Co$_3$Fe$_2$Si (Cmmm, No. 65), neutral vacancy on the Co sublattice
functional: r2SCAN
change of the net moment by a vacancy: -2 μB

rocksalt titanium carbide (310) (Fm-3m, No. 225)
functional: r2SCAN
adsorption energy of whole H2O in r2SCAN: -1.11 eV

Bi$_2$La$_4$O$_9$ (1-11) (P1, No. 1)
functional: r2SCAN
surface energy: 0.53 J/m2

AlTiAu$_2$ (211) (Fm-3m, No. 225)
functional: PBEsol
work function: 4.35 eV

PrRbB$_{12}$ (Fm-3m, No. 225), ion: H, by: interstitial, directions: 1
functional: a learned potential (on structures that it relaxed and DFT didn't)
migration barrier for interstitial H along the easiest path, by a learned potential: 0.62 eV

TiMoRe2 (Fm-3m)
functional: r2SCAN
calculated band gap: 0.00 eV

BaAs3 (C2/m), (100) surface
functional: r2SCAN+rVV10
work function: 4.13 eV

MgP$_2$ (Pna2$_1$, No. 33), Hf dopant on a P site
functional: the study of a defect (r2SCAN, against HSE06's band edges)
defect's formation energy in mid-gap, under the growth that favours it: 4.35 eV
defect's formation energy in mid-gap on its cheapest site, under the growth that favours it: 4.35 eV

zirconium molybdate (P-3m1, No. 164)
functional: HSE06
calculated band gap: 4.54 eV

In$_3$CuSb$_2$Te$_2$ (Cmm2, No. 35), neutral vacancy on the Te sublattice
functional: r2SCAN+rVV10
change of the net moment by a vacancy: 0.00 μB

Al$_2$Ir$_3$La (P6/mmm, No. 191)
functional: r2SCAN
density: 12.16 g/cm³
energy above competing phases: 41 meV/atom
cohesive energy: 6.33 eV/atom
states at Fermi level: 0.58 per eV per atom

YCrO4 (I41/amd)
functional: r2SCAN+U
lowest optical vibration at Γ: 88 cm⁻¹